First-principles data

compound & case & method & remark & result \\
\hline
the aqueous equilibrium [Cr(H2O)6]³⁺ + C2H3N3 ⇌ [Cr(C2H3N3)(H2O)5]³⁺ + H2O & ligand, in any protonation state: 1,2,4-triazole & ωB97M-V/SMD//B3LYP-D4 with 12 explicit outer waters & this method missed its lab check; the method's mean absolute error on like measurements is 1.8 log units & log10 of the binding constant at 25 °C 3.9; standard Gibbs energy of reaction at 25 °C -22.5 kJ/mol \\
a-InGaZnO4 at a low density of 5.53 g/cm³ & O atom (neighbours Ga at 1.83 Å (which has 4 O), In at 2.10 Å (3 O), In at 2.23 Å (6 O); 4.22 Å from the defect) at an O vacancy holding one H (charge 0; as H on metal; the missing O was bonded to 2 In and 1 Zn; nearest metals Zn at 1.9 Å, In at 2.2 Å, In at 2.2 Å, In at 3.2 Å and Zn at 3.2 Å) & LAK on r²SCAN geometries & not checked against measurements; a learned potential made the glass; it may ionize in a larger cell; this form is never the stable one in HSE06 & isotropic ¹⁷O hyperfine coupling -77.0 MHz; principal ¹⁷O hyperfine value (smallest in size) -65.0 MHz; principal ¹⁷O hyperfine value (middle in size) -65.0 MHz; principal ¹⁷O hyperfine value (largest in size) -99.0 MHz \\
elementary step *RhCl(PF3)2 + *SiH3 → *Rh(PF3)2 + *SiH3Cl on the Si-terminated RhSi(011) surface (MnP structure, b < a < c) & - & optB88-vdW//rev-vdW-DF2 & this method puts whole depositions too far uphill & reaction energy (each species adsorbed separately) 0.55 eV \\
amorphous In-Zn oxide (In:Zn = 1:3) & O atom (bonded to 4 Zn at 1.91 to 2.05 Å), defect-free, quenched sample 4 & r²SCAN with semicore states & such values missed their lab check; a learned potential made the glass; the sign means little, as η is near 1 & quadrupole coupling C_Q of ¹⁷O 2.69 MHz \\
adsorbed NH2 on the (111) surface of rhodium & slab cell with a surface area of 1.01 nm² & optB88-vdW//rev-vdW-DF2 & lies above a mixture of thinner and denser layers in rev-vdW-DF2 & mean formation energy per adsorbate (9.9 per nm², against NH3(g) and H2(g)) -0.05 eV \\
hydroxylated wurtzite ZnO(0001), with 5.6 bridging OH per nm² & surface Zn atom (bonded to 3 O, and to O of the adsorbate; 1.3 Å below the adsorbate-free surface's top heavy atom) beside intact adsorbed MeOH, coverage 0.92 per nm² & HSE06 ΔSCF on r²SCAN+rVV10 geometries & the slab has an unscreened polarization field; the slab's own field lowers the top's lines by roughly 0.2 eV against the substrate's; its calibration, in a metal, may not carry over; a bond of the surface opens & core-level Zn 2p3/2 binding energy (from the vacuum level of the adsorbate-free surface, calibrated to one measured line) 1024.73 eV \\
In2O3 in the amorphous state & O atom (bonded to 4 In; 3.80 Å from the defect) (the lower in coupling of 2 such) at interstitial H (charge -1; as a hydroxyl; nearest metals In at 2.9 Å, In at 2.9 Å, In at 2.9 Å, In at 3.0 Å and In at 3.0 Å) & r²SCAN & such values missed their lab check; a learned potential made the glass; it may ionize in a larger cell; metals trap two of the electrons, and in HSE06 such forms are almost never as stable as charge +1; includes a lasting rearrangement of the glass & quadrupole coupling C_Q of ¹⁷O -2.22 MHz; field-gradient asymmetry η 0.84 \\
free-standing (100) slab of tetragonal (P42/nmc) HfO2 with 8 cation layers & hkl in the 3.6 × 3.6 × 5.2 Å cell setting, 2 H2O/37 Å² adsorbed on each face & r²SCAN+rVV10 & not checked against measurements & effective coordination number in cation layer 1 (counted from the surface, mean of both faces) 6.3; effective coordination number in cation layer 2 (counted from the surface, mean of both faces) 7.05; effective coordination number in cation layer 3 (counted from the surface, mean of both faces) 6.6; effective coordination number in cation layer 4 (counted from the surface, mean of both faces) 6.75 \\